Task: estimate the r²SCAN result for an O vacancy with added F near the Al₂O₃/GaN(0001) interface (2.7 Å into the amorphous Al2O3 from interface 1, the Ga face, (0001), of GaN against Al2O3) (remark: one site in one model; includes a wider rearrangement of the stack; a lower structure may be missing; not checked against measurements).
Answer: energy released on binding a free F atom when EF lies at the top of the GaN valence band 3.20 eV, F removal energy referenced to the free atom at EF = (Ec + Ev)/2 of GaN (positive if bound) 4.38 eV and F binding energy relative to the gas-phase atom (positive when bound, electron chemical potential at the GaN CBM) 5.56 eV